Calculated properties

Compound  Symmetry  Case  Theory  Remark  Relative energy vs. the P3m1 ordering with 33% heteroatomic pairs [meV per atom]
trigonal NaBiTeSe  P3m1, trigonal  ordered, space group P3m1, 17% unlike pairs  r2SCAN meta-GGA  doubtful: it includes the strain energy of another functional's geometry  1.623
GaAlN2  P3m1  P3m1 order with 50% unlike pairs  HSE06 hybrid DFT  doubtful: it includes the strain energy of another functional's geometry  0.598
hexagonal Ga$_{2}$AlP$_{3}$  P6$_{3}$mc, hexagonal  -  PBE+D3  doubtful: it includes the strain energy of another functional's geometry  0.084
MgZnO2  P3m1  P3m1 order with 50% unlike pairs  DFT (PBE)  -  -2.717
hexagonal MgZn$_{2}$O$_{3}$  P6$_{3}$mc, hexagonal  -  DFT (PBEsol)  doubtful: it includes the strain energy of another functional's geometry  0.286
hexagonal Ga$_{2}$AlN$_{3}$  P6$_{3}$mc, hexagonal  -  DFT (PBE)  -  0.000
trigonal CdZn$_{2}$Se$_{3}$  P3m1, trigonal  ordered, space group P3m1, 17% unlike pairs  LDA+U  doubtful: it includes the strain energy of another functional's geometry  0.444
trigonal InGaAlP$_{3}$  P3m1, trigonal  ordered, space group P3m1, 17% unlike pairs  DFT (PBE)  -  -0.379